Calculated properties

| compound | symmetry | theory | remark | result |
|---|---|---|---|---|
| cubic perovskite LaScO3 | #221 | DFT (r2SCAN) | doubtful: it includes the strain energy of another functional's geometry | energy difference ΔE with respect to the I4/mcm phase 135.2 meV atom⁻¹ |
| SrHfO3 | #63 | DFT-PBE | - | energy difference ΔE with respect to the I4/mcm phase -1.62 meV atom⁻¹ |
| YAlO3 | #167 | TPSS | - | energy difference ΔE with respect to the I4/mcm phase -17.05 meV atom⁻¹ |
| geikielite (MgTiO3) | #148 | rigid-ion Morse (force field) | - | energy difference ΔE with respect to the I4/mcm phase -95.40 meV atom⁻¹ |
| SrSnO3 | #74 | DFT-PBEsol | doubtful: it includes the strain energy of another functional's geometry | energy difference ΔE with respect to the I4/mcm phase -4.71 meV atom⁻¹ |
| rhombohedral perovskite LaAlO3 | - | DFT-PBE | - | energy difference ΔE with respect to the I4/mcm phase -0.52 meV atom⁻¹ |
| SrRuO3 | #74 | MACE-MPA-0 (machine-learned potential) | - | energy difference ΔE with respect to the I4/mcm phase -2.71 meV atom⁻¹ |
| cubic perovskite CsPbBr3 | - | DFT (LDA) | doubtful | energy difference ΔE with respect to the I4/mcm phase 34.07 meV atom⁻¹ |
| TlAlF4 | #123 | rSCAN | doubtful: it includes the strain energy of another functional's geometry | energy difference ΔE with respect to the I4/mcm phase 1.22 meV atom⁻¹ |
| TlSe | #225 | DFT-PBE | doubtful | energy difference ΔE with respect to the I4/mcm phase 19.46 meV atom⁻¹ |
| TlAlH4 | #15 | PW91 | doubtful: it includes the strain energy of another functional's geometry | energy difference ΔE with respect to the I4/mcm phase -16.10 meV atom⁻¹ |
| CaOsS3 | #221 | DFT-PBEsol | doubtful: it includes the strain energy of another functional's geometry | energy difference ΔE with respect to the I4/mcm phase 352.6 meV atom⁻¹ |
| MnSi2 | #139 | DFT-PBE | - | energy difference ΔE with respect to the I4/mcm phase -77.04 meV atom⁻¹; Poisson's ratio (Voigt–Reuss–Hill average) 0.229; longitudinal wave speed c_L in a polycrystal 8.254 km s⁻¹; transverse acoustic velocity v_T in polycrystalline form 4.895 km s⁻¹; Debye characteristic temperature from elastic data 708.5 K |
| SrTaNO2 | #26 | MACE-MPA-0 (machine-learned potential) | - | energy difference ΔE with respect to the I4/mcm phase -51.04 meV atom⁻¹ |